DFT results

When Ni2Si (dinickel silicide) [Pnma] is calculated with r2SCAN+rVV10 (remark: doubtful: it includes the strain energy of another functional's geometry), the energy of formation is -0.55 eV/atom. As measured, it has a formation enthalpy of -132 kJ/mol (anti-PbCl2 type, low-temperature form, 298 K).
When Pb3S2Se [P-3m1] is calculated with RPBE+SOC (remark: doubtful: it includes the strain energy of another functional's geometry), the energy of formation is -0.41 eV/atom.
When In4Al2P3Sb2As [Cm] is calculated with vdW-DF-cx, the energy of formation is -0.21 eV/atom.
When the Tm-Ni-In compound Tm2Ni6In3 [R-3c] is calculated with PBE, the energy of formation is -0.23 eV/atom.
We ran PBEsol on the hafnium carbide Hf6C5 [C2/m] and found that its energy of formation is -0.96 eV/atom.
When Pb7S4Se3 [R3m] is calculated with LDA, the energy of formation is -0.66 eV/atom.
We ran PBE on the cadmium antimonide Cd3Sb2 [Pn-3m] and found that its energy of formation is 0.17 eV/atom. When Cd3Sb2 (phase not stated) is measured, the formation enthalpy is -4 kcal/mol.
We ran r2SCAN+D3(BJ) on As2I2F11 [C2] and found that its energy of formation is -1.99 eV/atom.
When AgTaO3 (silver tantalate) [R3c] is calculated with PBEsol, the energy of formation is -2.03 eV/atom.
When the lead titanium tin oxide PbTi2SnO6 [P4/mmm] is calculated with PBEsol, the energy of formation is -2.32 eV/atom.
We ran PBE on Nb3Si5C4Ge4 [Pm] (remark: doubtful: it includes the strain energy of another functional's geometry) and found that its energy of formation is 0.14 eV/atom.
We ran SCAN on BiI (bismuth monoiodide) [P63/mmc] (remark: doubtful: it includes the strain energy of another functional's geometry) and found that its energy of formation is 0.42 eV/atom. As measured, BiI (C2/m) has a formation enthalpy of -13.33 kcal/mol (298 K).
We ran LDA on Al3NSb2 [P3m1] and found that its energy of formation is -0.08 eV/atom.
We ran SevenNet-l3i5 (machine-learned potential) on the manganese iron arsenide MnFeAs [P4/nmm] and found that its energy of formation is -0.20 eV/atom.
When the copper cadmium sulfide CuCdS2 [P-4m2] is calculated with PET-OMat-S (machine-learned potential), the energy of formation is -0.34 eV/atom.
We ran PET-MAD-S 1.6 (machine-learned potential) on Ge2Sb2Te5 (GST-225) [P-1] (P-1 order with 50% unlike pairs) and found that its energy of formation is -0.06 eV/atom. In experiments on Ge2Sb2Te5 (layered tetradymite-like, P-3m1), the formation enthalpy is -96.16 kJ/mol, or -0.1107 eV/atom (298 K, silver-saturated, extrapolated from 455-505 K, EMF of galvanic cells).
When the Au-Cu-Sn compound AuCuSn2 [P-31m] is calculated with LDA (remark: doubtful: it includes the strain energy of another functional's geometry), the energy of formation is -0.15 eV/atom.
We ran PET-MAD-S 1.6 (machine-learned potential) on ordered Hf0.5Zr0.5Se2 [P21/c] and found that its energy of formation is -1.44 eV/atom.
We ran rSCAN on the potassium rubidium manganese fluoride KRbMn2F6 [Fm-3m] (remark: doubtful: it includes the strain energy of another functional's geometry) and found that its energy of formation is -3.03 eV/atom.
We ran revPBE on the thallium vanadium carbide TlVC2 [R3m] and found that its energy of formation is 0.93 eV/atom.
When ordered MgS0.5Te0.5 [Cm] is calculated with PBE, the energy of formation is -1.10 eV/atom.
We ran PBEsol on the barium manganese iron oxide Ba2MnFeO6 [P4/mmm] and found that its energy of formation is -2.16 eV/atom.
We ran r2SCAN+D3(BJ) on ordered In0.25Ga0.75Te [P3m1] and found that its energy of formation is -0.41 eV/atom.
When Ba2N (dibarium nitride) [R-3m] is calculated with LDA (remark: doubtful: it includes the strain energy of another functional's geometry), the energy of formation is -0.65 eV/atom.
When the titanium chromium oxide TiCr3O6 [R3] is calculated with PBE+rVV10L (remark: doubtful: it includes the strain energy of another functional's geometry), the energy of formation is -2.25 eV/atom.
When RuCoIrTiSi8 [Pmm2] is calculated with PBE (remark: doubtful: it includes the strain energy of another functional's geometry), the energy of formation is -0.34 eV/atom.
We ran r2SCAN+rVV10 on the palladium platinum silicide Pd4Pt2Si3 [Amm2] and found that its energy of formation is -0.73 eV/atom.
When TiSn3S5Se3 [P3m1] is calculated with PET-OMAD-S+D3(BJ) (machine-learned potential), the energy of formation is -0.68 eV/atom.
We ran PBE on the Ni-Cu-Al compound NiCuAl [P3m1] and found that its energy of formation is -0.15 eV/atom.
We ran PET-OMAD-S (machine-learned potential) on LaSc4InN6 [C2/m] and found that its energy of formation is -1.45 eV/atom.
We ran LDA on cubic perovskite PTO and found that its energy of formation is -2.67 eV/atom. In the lab, PbTiO3 (P4mm) shows a formation enthalpy of -1195 kJ/mol (298 K).
We ran LAK on Pb2ZrHfO6 [Fm-3m] (remark: doubtful: it includes the strain energy of another functional's geometry) and found that its energy of formation is -2.87 eV/atom.